Simulation summary

[Boltzmann equation in PET-MAD, on a structure that the potential relaxed and DFT didn't] K5Na5Ga2O8 (Pmc21), temperature: 300: Tr(κ_L)/3 at room temperature (BTE, ML interatomic potential) = 1.00 W m⁻¹ K⁻¹, κ_ph at room temperature along the most thermally conductive direction, from the BTE using a machine learning potential (MLP) = 1.19 W m⁻¹ K⁻¹, LTC in the most thermally resistive direction at room temperature from the phonon Boltzmann equation with MLIP force constants = 0.75 W m⁻¹ K⁻¹, ratio of largest to smallest principal lattice thermal conductivity at room temperature from the phonon Boltzmann equation with a machine-learnt potential = 1.59, mean phonon thermal conductivity κ_ph at room temperature for isotopically pure material (Boltzmann transport, machine-learned force field) = 1.00 W m⁻¹ K⁻¹, average fractional linewidth Γ/ω at room temperature from the phonon BTE with an ML potential = 5.0 %
[r²SCAN] SrCa7Pd2 (C2/m): ΔE_f = -0.31 eV per atom